compound  symmetry  functional  plasmonic quality −ε1/ε2 at 250 nm
Ga4BiAs3  P-43m  r2SCAN+rVV10  0.44